DFT results

Crystal & Space group & Case & Method & Remark & Result \\
\hline
Sn₂Ge₃SeTe₄ & R3m & - & DFT (PBEsol) & doubtful: the gap is so narrow that the bands may be inverted & harmonic average of the effective mass of holes over crystal directions 0.226 mₑ \\
FeCo3 & P-3m1 & - & DFT (PBEsol) & - & DOS within ~0.4 eV of E_F 1.198 states/eV per atom; spin polarization ratio near the Fermi energy -15.65 %; maximum spin magnetic moment on a single atom 1.612 Bohr magnetons \\
LaCsTe₂(112̄0) slab & R3m & d_slab = 7.0 Å & HSE06 hybrid DFT & - & ionisation energy 4.36 eV \\
ScZnRhO4 & Imma & neutral Zn-on-Sc antisite, 28-atom cell, from the pure elements & DFT (PBEsol) & - & ΔE_f 5.78 eV \\
C11b AlCr₂ & I4/mmm & - & DFT-LDA & - & DOS within ~0.4 eV of E_F 0.791 states/eV per atom \\
Au₅MgCa & I4̄m2 & - & PET-OMAD-S (machine-learned potential) & - & average volume per atom 18.8 A^3/atom \\
Rh₂LaB₂N & I4/mmm & substitutional chlorine impurity at the nitrogen site (Cl_N), on 1 of 5 sublattice sites & MS-PBEl & doubtful: it includes the strain energy of another functional's geometry & substitution energy E_sub 2.02 eV \\
PdCoV₂ & P4/mmm & - & HSE12s & - & DOS within ~0.2 eV of E_F 0.684 states/eV per atom; average Fermi velocity 4.679 10⁵ m/s \\